DFT results

We ran r²SCAN+rVV10 on the band of the O-H stretch of OH bonded to Si (2 modes per cell) at the reacting site before the step O-H* + HfCp(NMe2)3 → O-Hf(C5H5)(NMe2)2* + HNMe2 on α-cristobalite SiO2(101) surface with 4.9 single silanol groups per nm² (1.6 nm² surface cell) (remark: not checked against measurements) and found that its IR intensity per cell with the field normal to the surface is 7.8 km/mol. We ran rev-vdW-DF2 on the band of the umbrella of SiH3 bonded to Si (mixed with the umbrella of SiH3 bonded to Ge; one mode per cell) at the reacting site after the step Si2H6(g) → SiH3* + SiH3* (at neighbouring atoms of two dimers in one row (bare Si and bare Ge)) on Si(001)-(2×1) slab with the remaining surface sites passivated by hydrogen (2.4 nm² surface cell) (remark: not checked against measurements; the product may have lower forms) and found that its IR intensity per cell with the field normal to the surface is 180 km/mol.